Simulation summary

r²SCAN run on Rh2La5O12 (#12) finished: per-atom electron population of the occupied La(5d) states = 1.1, barycentre of the filled part of the La 5d band referenced to the valence band edge E_v = -2.79 eV, per-atom electron population of the occupied La(4f) states = 0.2, barycentre of the filled part of the La 4f band referenced to the valence band edge E_v = -1.89 eV, per-atom electron population of the occupied Rh(4d) states = 6.8, barycentre of the filled part of the Rh 4d band referenced to the valence band edge E_v = -3.78 eV
r²SCAN run on Zn4Ag2Ca (#139) finished: per-atom electron population of the occupied Ag(4d) states = 9.9, occupied Ag 4d band centre relative to E_F = -5.12 eV, per-atom electron population of the occupied Zn(3d) states = 10, occupied Zn 3d band centre relative to E_F = -7.53 eV
r²SCAN run on Y2MgCu4Ga3 (P-4m2) finished: per-atom electron population of the occupied Y(4d) states = 2.1, occupied Y 4d band centre relative to E_F = -2.13 eV, per-atom electron population of the occupied Cu(3d) states = 9.7, occupied Cu 3d band centre relative to E_F = -3.31 eV, per-atom electron population of the occupied Ga(4s) states = 1.3, occupied Ga 4s band centre relative to E_F = -6.63 eV
r²SCAN run on CaLaAg3 (Cmcm) finished: per-atom electron population of the occupied La(5d) states = 2.2, occupied La 5d band centre relative to E_F = -2.04 eV, per-atom electron population of the occupied La(4f) states = 0.1, occupied La 4f band centre relative to E_F = -1.79 eV, per-atom electron population of the occupied Ag(4d) states = 9.8, occupied Ag 4d band centre relative to E_F = -5.10 eV
r²SCAN+rVV10 run on C30H36S4 (#2) finished: per-atom electron population of the occupied C(2p) states = 3.2, barycentre of the filled part of the C 2p band referenced to the valence band edge E_v = -5.88 eV, per-atom electron population of the occupied H(1s) states = 0.7, barycentre of the filled part of the H 1s band referenced to the valence band edge E_v = -5.87 eV, per-atom electron population of the occupied S(3p) states = 3.9, barycentre of the filled part of the S 3p band referenced to the valence band edge E_v = -4.40 eV
r²SCAN run on Ga4Cu3RhCa2 (#115) finished: per-atom electron population of the occupied Ga(4p) states = 2.6, occupied Ga 4p band centre relative to E_F = -2.78 eV
r²SCAN run on Sn2IrY3 (#62) finished: per-atom electron population of the occupied Sn(5p) states = 3.2, occupied Sn 5p band centre relative to E_F = -2.24 eV
r²SCAN run on AuPbAsO4 (#13) finished: per-atom electron population of the occupied As(4s) states = 0.5, barycentre of the filled part of the As 4s band referenced to the valence band edge E_v = -10.73 eV, per-atom electron population of the occupied As(4p) states = 1.2, barycentre of the filled part of the As 4p band referenced to the valence band edge E_v = -6.92 eV, per-atom electron population of the occupied O(2p) states = 4.9, barycentre of the filled part of the O 2p band referenced to the valence band edge E_v = -4.82 eV